Simulation summary

bare ruthenium(0001), reaction HfCp(NMe2)3 → C11H22HfN3* + H* (by C-H scission; HfCp(NMe2)3 = (cyclopentadienyl)tris(dimethylamido)hafnium) at a full inhibitor layer of benzenethiol (bound by PhSH → C6H5S* + ½ H2; 1.9 per nm²), lateral cell area: 1.57 nm² / rev-vdW-DF2//r²SCAN+rVV10 (remark: not checked against measurements; the inhibitors move aside, over an unknown barrier) / ETS − E(separated reactants) 0.52 eV / reaction barrier from the adsorbed state 1.29 eV / ΔETS, inhibited minus uninhibited surface, each at its best site 2.86 eV / ΔE, separated reactants → adsorbed products -0.09 eV
TiN (100), bare, reaction Mo(cht)(CO)3 → Mo(cht)(CO)2* + CO* (and then CO leaves to the gas; Mo(cht)(CO)3 = tricarbonyl(cycloheptatriene)molybdenum) at a full inhibitor layer of ethanol (bound by EtOH → C2H5O* + ½ H2; 6.7 per nm²), less one molecule per cell,, lateral cell area: 1.78 nm² / optB88-vdW//r²SCAN+rVV10 (remark: not checked against measurements; from a constrained structure, not a true saddle) / ETS − E(separated reactants) 1.02 eV / reaction barrier from the adsorbed state 1.85 eV / ΔETS, inhibited minus uninhibited surface, each at its best site 1.87 eV